V_C near the interface of 4H-SiC with SiO2 on both polar c-plane faces (1.3 Å into the 4H-SiC from interface 1, the Si face, (0001), of 4H-SiC against SiO2, at a site bonded to 4 Si) was studied in r2SCAN meta-GGA (remark: one site in one model; the defect moves or rebonds away from this site; includes a wider rearrangement of the stack; the same calculation in HSE06 missed its lab check), where its E(+1/0) − E_V in terms of the 4H-SiC valence band edge equals 1.23 eV.